Compound	Symmetry	Functional	Energy width ΔE of the hyperbolic window [eV]	⟨ε_2^inter⟩ (800–2500 nm)
Zr3Pd2Zn4	Cccm	r²SCAN	0.00	48
RhLaCa	No. 166	r²SCAN+rVV10	0.00	30
Sn₃InCo	No. 12	r²SCAN	0.00	46
Ga₂ZnPt₂Sr	No. 164	r²SCAN	1.39	16
GaIn₂Au₃	No. 15	r²SCAN	0.00	55
MgCa₂Ba	No. 139	r²SCAN	0.00	30
Sn₄Pt₃RhCa₂	No. 115	r²SCAN	0.00	39
La2NiAgZn	P21/m	r²SCAN	0.00	43
PdRuYSi₂	No. 119	r²SCAN	0.00	32
SnGa₂AuBa	No. 107	r²SCAN	0.00	27
Ca2PdAl3	R-3m	r²SCAN	0.00	35
Al₂ZrSc	No. 65	r²SCAN	0.00	32